Calculated properties

Crystal  Space group  Method  Mass per unit volume [g/cm3]  Decomposition energy (negative if stable) [meV per atom]  Cohesive energy of the solid [eV per atom]  Density of states at the Fermi energy [per eV per atom]
Sc2Si  Pnma  r2SCAN  3.20  58  4.90  0.46